DFT results

Ti2ZnN in P63/mmc, Nb substituting for Ti, 1 in 16 by optPBE-vdW → density of states N(E) averaged over approximately EF ± 0.4 eV 0.572 states/eV per atom
PdVS₂(11-20) surface in P-6m2, No. 187, 4.6 Å thick film by DFT-HSE06 → calculated band gap 0.00 eV
BaInVF6 in P3m1 by DFT-PBEsol → maximum local spin moment 1.586 μ_B
Nb₆TaC₃N₄ in Cm, No. 8, neutral Ta on the Nb site (TaNb) (site 6 of 6), simulation box of 42 atoms by vdW-DF → density of states N(E) averaged over approximately EF ± 0.4 eV 0.480 states/eV per atom
SrCaZn2Sn2 in C2/m by vdW-DF3-opt1 → V/N 25.2 Å³/atom
Cr₂TeO₆, (001) thin film, thickness ≈ 9 Å by DFT-PBEsol → maximum local spin moment 2.468 μ_B
Sr2PbO4-type SnCd₂O₄, C on the O site (CO) (5-fold site), 1 of 16 replaced by DFT-r2SCAN (remark: doubtful) → maximum local spin moment 1.009 μ_B
In₂PdLa(001) surface in Cmcm, No. 63, 18.7 Å thick film by DFT-r2SCAN → density of states N(E) averaged over approximately EF ± 0.2 eV 0.556 states/eV per atom
AlGaInMn₃ in Pm, No. 6 by DFT (LDA) → density of states N(E) averaged over approximately EF ± 0.4 eV 0.695 states/eV per atom, spin polarisation near the Fermi level -36.23 %, maximum local spin moment 2.700 μ_B
Ag₂MgBa₃ in P4/mmm, No. 123, neutral Ag on the Mg site (AgMg), 24-atom cell, μi = μi(pure element) by WC (remark: doubtful: it includes the strain energy of another functional's geometry) → energy of formation 0.17 eV
ordered LaCd₀.₅Zn₀.₅AsO in P-4m2, No. 115, P on the O site (PO) (site 1 of 2), 1 of 16 replaced by DFT-r2SCAN → calculated width of the largest electronic gap close to EF 1.161 eV, calculated E_LUMO − E_HOMO 0.000 eV
SnAgCsCl₆ in P312, No. 149 by MACE-MPA-0 (machine-learned potential) (remark: without LO-TO splitting) → highest-frequency Γ mode without LO–TO splitting 286 cm^-1